Calculated properties

## MgB2ZrO6 [R-3]
MACE-MPA-0 (machine-learned potential) results
shear modulus (Hill average): 72.46 GPa
Young's modulus (Hill average): 183.6 GPa
elastic constant C11: 288.6 GPa
elastic constant C12: 95.25 GPa
elastic constant C13: 70.52 GPa
elastic constant C33: 173.2 GPa